{"compound": "freestanding HfO₂ membrane with (011) faces and 8 cation layers, derived from the polar oIII polymorph (Pca2_1)", "system": "polar axis: c, surface substitution: one O by 2 F, substitutions per face: 3, cell area: 37 Å²", "method": "r²SCAN+rVV10", "remark": "not checked against measurements; includes the effect of the field from its faces' net charge", "surface excess stress per side of the slab, parallel to the 5.22 Å cell axis (negative if compressive) [N/m]": -1.58, "excess stress per surface transverse to the 5.22 Å cell edge (positive values tensile) [N/m]": -1.97, "absolute excess shear stress per surface along the 5.22 Å lattice vector [N/m]": 0.93}